crystal, space group, case, functional, remark, result
SnS, Amm2, "Al substituting for Sn (4-fold site), 16.7% Al", r2SCAN+rVV10, "doubtful: the cells may differ in a second way, such as a distortion that only some of them made, so their differences needn't come from the stated change", mean dopant-site bond length (CN = 4) 2.260 angstrom; per-atom volume change ΔV/V0 -1.984 %
Si2CN4, "Pc, no. 7", "palladium at the silicon position, 1-in-8 replacement", r2SCAN, doubtful: a label or description may not fit the structure that was computed, mean dopant-site bond length (CN = 4) 2.018 angstrom